DFT results

Br4Rb2Se [I4/mmm]
functional: r2SCAN+rVV10
E(VB) − E(VB−1): 0.80 eV

O6SbTaTi [P-31c]
functional: r2SCAN meta-GGA
E(VB) − E(VB−1): 1.27 eV

HfK4O4 [P-1]
functional: r2SCAN meta-GGA
E(VB) − E(VB−1): 0.01 eV

BiNbO6Ti [P-31c]
functional: r2SCAN meta-GGA
E(VB) − E(VB−1): 1.15 eV

Cl2F4KTa [P42/mcm]
functional: r2SCAN meta-GGA
E(VB) − E(VB−1): 0.00 eV

S5Sc4Se [C2/m]
functional: r2SCAN meta-GGA
E(VB) − E(VB−1): 0.00 eV

Cs2PbBe2Se4 [C2/m]
functional: r2SCAN+rVV10
E(VB) − E(VB−1): 0.53 eV

Na2P3 [Fmmm]
functional: r2SCAN meta-GGA
E(VB) − E(VB−1): 0.76 eV

C18H21N [P-1]
functional: r2SCAN+rVV10
E(VB) − E(VB−1): 0.11 eV

Bi2K3LaO6 [P-3m1]
functional: r2SCAN meta-GGA
E(VB) − E(VB−1): 0.02 eV

CuNaSc2Se4 [Cmcm]
functional: r2SCAN meta-GGA
E(VB) − E(VB−1): 0.05 eV

Br2CN2Pb2 [C2/m]
functional: r2SCAN+rVV10
E(VB) − E(VB−1): 0.66 eV

Ge3P3Rb2 [C2/m]
functional: r2SCAN+rVV10
E(VB) − E(VB−1): 0.05 eV

CsNaLaF5 [C2/c]
functional: r2SCAN meta-GGA
E(VB) − E(VB−1): 0.00 eV

LiBaGaSb2 [I-4m2]
functional: r2SCAN+rVV10
E(VB) − E(VB−1): 0.26 eV

CdGa2I6 [R3]
functional: r2SCAN+rVV10
E(VB) − E(VB−1): 0.64 eV